crystal	space group	system	theory	remark	result	measured
Ru2GeSn	P4/mmm	neutral Ru-on-Sn antisite, 32-atom cell, from the pure elements	GAM	doubtful: it includes the strain energy of another functional's geometry	defect formation energy 1.61 eV	-
pyrochlore Sc2Si2O7	Fd-3m	-	OFR2	-	strong-absorption edge at α = 10 × 10⁴ cm⁻¹ 4.819 eV; reflectance (589 nm) 13.31 %; refractive index at 589 nm 2.148; imaginary part of the refractive index at 589 nm 0.000; refractive index at 193 nm 2.352; imaginary part of the refractive index at 193 nm 0.988	Sc2Si2O7 (thortveitite, C2/m): refractive index = 1.809 (single crystal, at 589 nm, greatest principal value)
Sn3S2Se4	-	neutral missing Sn atom (VSn) (next to 1 S and 5 Se) in a sheet, 27-atom cell	LAK	doubtful	ionisation energy 5.69 eV	-
Cs5Nb2S4Br9	Immm	neutral missing Br atom (VBr) (site 3 of 3), 40-atom cell	r2SCAN+D3(BJ)	-	net magnetic moment of the simulation cell (spin only) 1 μB; largest local spin magnetic moment μ_spin 0.725 μB	-
CaLa3Bi4	Pm-3m	-	r2SCAN meta-GGA	-	unit-cell parameter a 6.627 Å	-
Ca2SnO4	Pbam	-	r2SCAN+rVV10+SOC	-	calculated widest DOS gap near the Fermi level E_F 3.466 eV; calculated occupied-unoccupied gap 3.466 eV	band gap = 5.05 eV
Ru2Pt2CuAgAl12	I4mm	-	MACE-MPA-0 (machine-learned potential)	-	volume 17.5 Å^3/atom	-
NiCo2O4	I41/amd	Pt substituting for Ni, 1 in 4	r2SCAN meta-GGA	doubtful: the cells may be in different spin or electronic states, so their differences needn't come from the stated change	electronic density of states near the Fermi level (within about 0.4 eV) 0.387 states/eV per atom; spin polarisation near the Fermi level -48.76 %; net magnetic moment of the simulation cell (spin only) 4.006 μB	-
ZrTiNbN3	C2/c	(010) face, 9.3 Å film	r2SCAN meta-GGA	-	electron work function 2.89 eV	-
CaV2Ga4	I4/mmm	(101) face, 8.1 Å film	DFT (PBEsol)	-	electron work function 4.63 eV	-
B8 AlAs	-	Sb at the As position (SbAs), 1 in 18	r2SCAN meta-GGA	-	unit-cell parameter a 3.777 Å; length of lattice vector c 5.945 Å; mean distance between the dopant and its 6 nearest neighbours 2.771 Å; per-atom volume change ΔV/V_0 1.646 %	-
CuGaTe2	P3m1	-	rev-vdW-DF2	-	volume 28.7 Å^3/atom	-
Sr2Au3Al4Sb	P-4m2	In at the Au position (InAu) (4-fold site), 1 in 12	vdW-DF3-opt2	-	electronic density of states near the Fermi level (within about 0.4 eV) 0.402 states/eV per atom	-
PtB	-	thin film exposing the (100) face, about 8 Å thick, with Pd for the outermost Pt	HSE06 hybrid DFT	-	electron work function 4.56 eV	-
TaNb4VC3	P3m1	neutral Ta self-interstitial (Ta(i)), 36-atom cell	HSE06 hybrid DFT	-	electronic density of states near the Fermi level (within about 0.4 eV) 0.338 states/eV per atom	-
GaAl2PSb2	Imm2	(100) face, 6.3 Å film	HSE06 hybrid DFT	-	calculated energy band gap 0.77 eV	-